First-principles data

At the DFT-r2SCAN level, the Si vacancy in 4H-carborundum (4H host, defect with net charge +2 on the hexagonal silicon lattice site) (remark: a lower structure may have been missed; this charge state may not be the stable one) shows a distance from the vacant site to C (the 4 nearest C) of 2.11 Å.

According to DFT-PBEsol, the C vacancy in carbon (space group Fd-3m, #227) (net charge +2 e) (remark: from a small supercell, whose images affect the defect strongly; a lower structure may have been missed; this charge state may not be the stable one) has a distance from the vacant site to C (the 4 nearest C) of 1.69 Å.